DFT results

Compound  Symmetry  Case  Method  Result
Pb2MgSnSe4  P2/m, no. 10  ε_[010] = +2.25%, uniaxial  DFT (r2SCAN)  longest center-to-vertex distance in the Se coordination polyhedron 3.146 angstrom; average transverse strain -0.658 %
ScInZnSe3  Cmcm, no. 63  +1% (010) biaxial strain  DFT (r2SCAN)  longest center-to-vertex distance in the Se coordination polyhedron 2.802 angstrom; out-of-plane strain normal to (010) -0.806 %
Pb5SeTe4  C2/m, no. 12  +3% (010) biaxial strain  hybrid DFT (HSE06)  longest center-to-vertex distance in the Se coordination polyhedron 3.257 angstrom; out-of-plane strain normal to (010) -1.936 %
Au2Al2Se3Te  C2  at 2 GPa  DFT (r2SCAN)  longest center-to-vertex distance in the Se coordination polyhedron 2.547 angstrom; (V − V0)/V0 -4.221 %
MgCu2SiSeTe3  Cm, no. 8  +0.75% (001) biaxial strain  hybrid DFT (HSE06)  longest center-to-vertex distance in the Se coordination polyhedron 2.631 angstrom; out-of-plane strain normal to (001) -0.937 %
Be3ZnSeTe3  Pm, no. 6  -1% (100) biaxial strain  hybrid DFT (HSE06)  longest center-to-vertex distance in the Se coordination polyhedron 2.440 angstrom; out-of-plane strain normal to (100) 0.476 %
ZrSn2S4Se2  Cm, no. 8  +0.75% (010) biaxial strain  r2SCAN+D3(BJ)  longest center-to-vertex distance in the Se coordination polyhedron 2.816 angstrom; out-of-plane strain normal to (010) -0.231 %
Ti2SSe3  Pm, no. 6  ε_[100] = +3%, uniaxial  rVV10  longest center-to-vertex distance in the Se coordination polyhedron 2.606 angstrom; average transverse strain -0.276 %